Simulation summary

polar orthorhombic (Pca21) ZrO2 with Be on 3.12% of the cation sites and compensating vacancies on 1.56% of the O sites, (111) film at 0% biaxial strain, one quasi-random Zr31BeO63 cell, uniform polarization reversal through the tetragonal structure by DFT (r2SCAN) (remark: the same calculation in r2SCAN+rVV10 missed its lab check; real films switch at far lower fields) => ideal coercive field from the steepest point of the switching energy profile, forward 8.4 MV/cm, homogeneous-switching coercive field from the path's steepest slope, backward 17.8 MV/cm
monoclinic HfO2 (space group P21/c), W on Hf's site next to a vacancy of O, charge -2, spin 1, on the O site with 3 Hf at a mean 2.08 Å, about C1 symmetry, nucleus: Hf with 6 O at 2.07 to 2.40 Å and 1 W at 2.77 Å, 2.77 Å from the atom with the most spin by DD-PBE0 on HSE06 geometries (remark: the ground state is unsure) => spin-up minus spin-down electron count in the atom's Voronoi cell 0.111 electrons